Calculated properties

Al₂GaB₂N₅ (Cm), -1% uniaxial strain parallel to [001]; DFT (PBEsol); largest N–ligand distance in the first coordination shell 1.907 Å; mean transverse strain ε_trans 0.310 %
Y6ScGaN8 (P2/m), +1.2% biaxial strain in the (001) plane; DFT (PBEsol); largest N–ligand distance in the first coordination shell 2.459 Å; ε_zz (z normal to the (001) plane) -0.637 %
Hf2TiNbN4 (Pmmm); DFT (PBEsol); largest N–ligand distance in the first coordination shell 2.253 Å
Ti₅NbC₂N₂ (C2), (001)-plane biaxial strain: +1%; r2SCAN meta-GGA; largest N–ligand distance in the first coordination shell 2.158 Å; ε_zz (z normal to the (001) plane) -0.629 %
AlGaIn₂Sc₄N₈ (Cm), +4.5% uniaxial strain parallel to [010]; DFT (PBEsol); largest N–ligand distance in the first coordination shell 2.381 Å; mean transverse strain ε_trans -0.886 %
Al₃GaIn₂N₆ (Cm), (001)-plane biaxial strain: -2.25%; DFT (PBEsol); largest N–ligand distance in the first coordination shell 2.150 Å; ε_zz (z normal to the (001) plane) 1.888 %
GaB₃N₂P₂ (Imm2); PBE+D3(BJ); largest N–ligand distance in the first coordination shell 1.652 Å
beta-NaFeO2-type MgSiN₂, +3% uniaxial strain parallel to [100]; DFT (PBEsol); largest N–ligand distance in the first coordination shell 1.781 Å; mean transverse strain ε_trans -0.777 %
TaVN2 (Pmm2), -3% uniaxial strain along [100]; DFT (PBE); largest N–ligand distance in the first coordination shell 2.165 Å; mean transverse strain ε_trans 0.485 %
WVN₂ (Imm2), (010)-plane biaxial strain: +1%; DFT (PBEsol); largest N–ligand distance in the first coordination shell 2.131 Å; ε_zz (z normal to the (010) plane) -0.463 %
B₃N₂P (Imm2), +1.6% uniaxial strain parallel to [100]; r2SCAN meta-GGA; largest N–ligand distance in the first coordination shell 1.687 Å; mean transverse strain ε_trans -0.171 %
AlInScN₃ (Cm), (001)-plane biaxial strain: -2.4%; DFT (PBEsol); largest N–ligand distance in the first coordination shell 2.169 Å; ε_zz (z normal to the (001) plane) 2.578 %
Ti₅ZrN₆ (C2/m), (001)-plane biaxial strain: -2%; DFT (PBE); largest N–ligand distance in the first coordination shell 2.230 Å; ε_zz (z normal to the (001) plane) 1.217 %
AlGa₂BN₄ (Cm), at a pressure of 3 GPa; rVV10; largest N–ligand distance in the first coordination shell 1.824 Å; volumetric strain -9.539 %
MoTi₂Hf₃N₆ (Pm), (010)-plane biaxial strain: -1.6%; r2SCAN meta-GGA; largest N–ligand distance in the first coordination shell 2.273 Å; ε_zz (z normal to the (010) plane) 1.122 %
TaNb2N3 (Cm), +3% biaxial strain in the (001) plane; DFT (PBE); largest N–ligand distance in the first coordination shell 2.306 Å; ε_zz (z normal to the (001) plane) -1.653 %